The Ca_Hf-F_O complex in m-HfO2 (charge 0, spin 1/2, on the O site with 3 Hf at a mean 2.08 Å, about C1 symmetry, nucleus: Hf with 7 O at 2.04 to 2.26 Å, 4.01 Å from the atom with the most spin) was studied in HSE (remark: this charge is never the stable one; the isotropic part lacks core polarization), where its principal ¹⁷⁷Hf hyperfine value (smallest in size) equals 5.03 MHz, its principal ¹⁷⁷Hf hyperfine value (middle in size) equals 5.12 MHz and its principal ¹⁷⁷Hf hyperfine value (largest in size) equals 15.2 MHz.